Computed values

With r²SCAN, we obtain for lead at the Σ9 (221)[1-10] symmetric tilt grain boundary in fcc gold (X_Au substitutional at the GB, distance to GB plane 2.5 Å, one X atom per 0.77 nm²) (remark: this method missed its lab check) an energy of the segregated solute minus that of the solute on a substitutional site in bulk Au of -0.38 eV.